Task: estimate the HSE06 result for BiIn₂SbTe₄ [P2/m].
Answer: computed E_gap with SO coupling 0.00 eV

Q: What does HSE06 give for Cs₄SrU₃O₁₂ [Im3̄m]?
A: The computed E_gap with SO coupling is 2.93 eV.

Q: What does HSE06 give for LaTa3O9 [C2/m]?
A: The computed E_gap with SO coupling is 3.79 eV.
As measured, LaTa3O9 (perovskite) has a band gap of 3.87 eV.

Q: What does r2SCAN give for Fe₄NiPt₃ [C2/m]?
A: The computed E_gap with SO coupling is 0.00 eV.